optB88-vdW predicts that a neutral Te vacancy (site 3 of 8) in Cd7ZnTe8 (P3m1) (48-atom cell) has a computed largest eigenvalue gap in the neighborhood of the Fermi level of 0.569 eV and a computed occupied-unoccupied gap of 0.569 eV.